compound	space group	case	theory	remark	result
bare NiSi(010), in the setting Pnma, whose b is the shortest axis	-	surface Ni atom (bonded to H and 5 Si, and to Si of the adsorbate; 0.2 Å above the adsorbate-free surface's top heavy atom) beside reacted SiH4 (split into SiH3 (on Ni and Si) and H (on Si)), coverage 0.89 per nm²	PBEsol ΔSCF on r2SCAN+rVV10 geometries	its lab check passed, but had no case like this; the thin slab distorts; the surface is metastable, as it has a lower form; its calibration, in a metal, may not carry over; other products may be lower	binding energy Eb of the nickel 2p3/2 level with respect to the Fermi energy after calibration to one experimental line 853.16 eV
amorphous In-Ga-Zn oxide (In:Ga:Zn = 5:1:6)	-	O atom (bonded to 2 In and 2 Zn; 3.18 Å from the defect) at an O vacancy holding one H (charge -1; as H on metal; the missing O was bonded to 2 In and 2 Zn; nearest metals Zn at 1.9 Å, In at 2.1 Å, In at 2.1 Å, Zn at 2.5 Å and In at 3.2 Å)	LAK on r2SCAN geometries	such values missed their lab check; a learned potential made the glass; it may ionize in a larger cell; metals trap two of the electrons, and in HSE06 such forms are almost never as stable as charge +1	¹⁷O C_Q 2.83 MHz
N on S's site beside N on S's site in the same plane in free-standing monolayer 2H-MoS2	-	-	r2SCAN+rVV10	not checked against measurements	formation energy in the neutral charge state with gas-phase N2 and α-S as references 3.58 eV
SiH3Br adsorbed on Si-terminated TiSi(210) (axes b < c < a)	-	-	detailed balance with unit sticking on RPBE//rev-vdW-DF2	the same calculation in rev-vdW-DF2 missed its lab check on binding energies	base-10 logarithm of the desorption rate constant in s⁻¹ at 200 °C 10.5; base-10 logarithm of the desorption rate constant in s⁻¹ at 300 °C 11.6; base-10 logarithm of the desorption rate constant in s⁻¹ at 400 °C 12.3
single gas-phase pair of neutral He and Cl atoms	-	head-on impact, CM-frame energies, lowest electronic state obtained	scalar-relativistic r2SCAN	not checked against measurements	r_min(E = 1 eV) 1.711 angstrom; r_min(E = 3 eV) 1.402 angstrom; r_min(E = 10 eV) 1.051 angstrom; r_min(E = 30 eV) 0.761 angstrom; r_min(E = 100 eV) 0.531 angstrom; r_min(E = 300 eV) 0.3493 angstrom
IGZO (InGaZnO4)	P2/m	vacant indium site (Va_In), cation-ordered structure, In site coordinated by 6 O, average distance 2.19 Å, total magnetic moment 2 μB for q = -1 and 1 μB for q = -2	HSE06	one charge is never the lowest (negative U); such energies were too low in their lab check	photon energy of vertical emission on electron capture at charge -1, if radiative 0.55 eV; vertical excitation energy from the VBM to the defect level, initial charge state -1 2.47 eV
decomposition of adsorbed Al(N(CH3)2)(acac) to adsorbed Al(acac) and N(CH3)2 fragments on CoAl(110) with Al/Co termination	-	acac: acetylacetonate	optB88-vdW//rev-vdW-DF2	the same calculation in rev-vdW-DF2 missed its lab check	ETS − EIS, with the adsorbed reactant as initial state 0.98 eV
face-centered cubic Rh(100) with one adsorbed Cl atom in each surface cell	-	periodic surface cell of 116 Å²	LAK + Boltzmann transport	the same calculation in r2SCAN missed its lab check	complement of the specularity parameter, 1 - p (0 for specular scattering) 0.576; slope of film resistivity versus inverse thickness per surface, thick-film limit 3.80 μΩ cm nm; σd (diffuse scattering, per defect) 15.7 Å²; increase in ρt over the clean surface, normalized to 1 defect per nm² 1.04 μΩ cm nm
second intermediate in the aqueous cleavage of the Si-O bond of Si(NH2)2(OH)-OSiH3 (a cluster model of silicon oxynitride) by acid hydrolysis with H3O⁺	-	3 further explicit waters, etchant at 1 mol/L, associative path; at this point: adduct	B3LYP-D4/C-PCM	-	Si–O distance to the leaving group 1.664 angstrom
P42/nmc La:ZrO2 (6.25% La on the cation sublattice, 1.56% compensating V_O on the O sublattice, dopants filling adjacent (010) cation planes in sequence, indexed in the polar-phase cell)	-	unstrained Zr30La2O63 supercell	r2SCAN+rVV10	not checked against measurements; the tetragonal cell is distorted, and is tetragonal only on average	K_VRH 177 GPa; arithmetic mean of the Voigt and Reuss shear moduli 69 GPa
a-Al2O3 between two TiN(001) contacts (5.2 extra O/nm²)	-	O atom (bonded to 3 Al at 1.89 to 2.05 Å and 1 Ti at 2.21 Å; 2.3 Å from the defect's centre; 2.1 Å into the amorphous Al2O3 from the electrode's outer plane) at an O vacancy (3.9 Å into the amorphous Al2O3 from the electrode's outer plane) in a stack	LAK ΔSCF on r2SCAN geometries	atoms' shifts narrowly missed their lab check; one small model of the interface; the stack has a lower, rebuilt form	O 1s core-level shift relative to the same atom in the defect-free structure 0.60 eV
calcium disilicide (CaSi2)	R-3m	Ca_Si-V_Si pair	PBEsol	the same calculation in r2SCAN missed its lab check on diffusion in compounds	effective formation energy at 300 °C and exact stoichiometry 3.05 eV
iridium (Ir)	-	copper-vacancy complex (Va_Ir–Cu_Ir), at the energy minimum of the migration path	r2SCAN	a rival form or path lies close; the same calculation in PBEsol missed its lab check	V_rel -6.9 Å^3
zirconia (ZrO2)	Pca21	interstitial copper (Cu_i)	r2SCAN	-	minimum Cu–O interatomic distance in charge state +3 1.81 angstrom; minimum Cu–O interatomic distance in charge state +2 1.86 angstrom; minimum Cu–O interatomic distance in charge state -1 2.01 angstrom
reaction BC* → B* + C* on Al/Sc-terminated Al3Sc(111)	-	-	harmonic transition-state theory on RPBE//rev-vdW-DF2	-	log10 kf(200 °C) in s⁻¹ 1.2; log10 kf(300 °C) in s⁻¹ 3.2; log10 kf(400 °C) in s⁻¹ 4.7
Ni on Mo's site in free-standing monolayer 2H-MoSe2	-	-	rev-vdW-DF2	such values missed their lab check	donor level (0/+) above Ev 0.11 eV; donor level (0/+) below Ec 1.38 eV; (+1/0) transition level referenced to vacuum -5.42 eV; acceptor level (-/0) above Ev 0.92 eV; acceptor level (-/0) below Ec 0.57 eV; (0/-1) transition level referenced to vacuum -4.61 eV
surface decomposition of CH2* to CH* + H* on the Al termination of Al3Ta(110)	-	-	harmonic transition-state theory on RPBE//rev-vdW-DF2	-	log10 kf(200 °C) in s⁻¹ 3.0; log10 kf(300 °C) in s⁻¹ 4.8; log10 kf(400 °C) in s⁻¹ 6.1; log10(k_rev/s⁻¹) at 300 °C, per site at unit coverages 10.8
clean Si-Co-Si trilayer-terminated CoSi2(111)	-	C atom (bonded to 3 H and N) of intact adsorbed MeNH2, at a coverage of 0.91/nm²	RPBE ΔSCF on r2SCAN+rVV10 geometries	its lab check passed, but had no case like this	binding energy Eb of the carbon 1s level with respect to the Fermi energy after calibration to one experimental line 286.23 eV
Ru2Si	Pnma	stoichiometric compound	PBEsol + transition-state theory with r2SCAN vibrations	the same calculation in r2SCAN missed its lab check on diffusion in compounds; a lower path may exist	activation energy for net-transport (non-tracer) diffusion of whole formula units along the b axis at 300 °C 3.96 eV; lg(D∥b/(cm²/s)) for net, non-tracer transport of complete formula units, T = 100 °C -53.1; lg(D∥b/(cm²/s)) for net, non-tracer transport of complete formula units, T = 300 °C -34.5; lg(D∥b/(cm²/s)) for net, non-tracer transport of complete formula units, T = 400 °C -29.3
gaseous AlHMeCl	-	name: chlorohydrido(methyl)aluminium	CCSD(T)//ωB97X-D3(BJ)	-	ionization energy without geometry relaxation 10.76 eV; adiabatic ionization energy 9.89 eV
anatase polymorph of TiO2 with 1 Ba and 2 Ta incorporated substitutionally at Ti sites for every 16 formula units	-	lowest in energy of the arrangements tried, cell shape and volume relaxed, space group P1, parent anatase cell axes with a ≤ b	r2SCAN+rVV10	this method missed its lab check; the cell is polar, so this may be a frozen ferroelectric's response	polar soft-mode frequency ωSM along a 245 cm-1; soft TO mode frequency for E ∥ b 255 cm-1; soft phonon frequency for polarization along c 319 cm-1; ratio of the soft-mode dielectric strength to the ionic permittivity along a 0.12; ratio of the soft-mode dielectric strength to the ionic permittivity along b 0.10; fractional soft-mode contribution to ε_ion along c 0.14
amorphous In-Ga-Zn oxide (In:Ga:Zn = 5:1:3)	-	O atom (bonded to 4 In; 3.26 Å from the defect) at an O vacancy holding one H (charge +1; as H on metal; the missing O was bonded to 2 In, 1 Ga and 1 Zn; nearest metals Ga at 2.0 Å, In at 2.3 Å, In at 2.5 Å, Zn at 2.5 Å and In at 3.4 Å)	HSE06 on r2SCAN geometries	such values missed their lab check; a learned potential made the glass; the sign means little, as η is near 1	¹⁷O C_Q -1.73 MHz
ruthenium (Ru)	P63/mmc	(0001) cleavage with N occupying interstitial sites on the fracture plane, N coverage 3.95 atoms nm⁻² or 1 per 4 primitive 1×1 cells, no net cell charge, cleavage through a 2.13 Å interlayer gap	r2SCAN	not checked against measurements	change in the work of rigid separation from the pure host value, per nitrogen atom -1.93 eV; critical cleavage stress σc for rigid separation 36.7 GPa; peak traction change Δσ_max/σ_max,0 relative to the pure crystal -7.3 %
MoO2I2 on tetragonal MoSi2(112) with Si termination	-	-	optB88-vdW//rev-vdW-DF2	the same calculation in rev-vdW-DF2 missed its lab check; the surface itself rearranges; some starts fell apart, so it may be short-lived	ΔE_ads (negative for stable adsorption) -3.28 eV; formation energy referenced to solid Mo and gas-phase HI, H2O and H2 -4.19 eV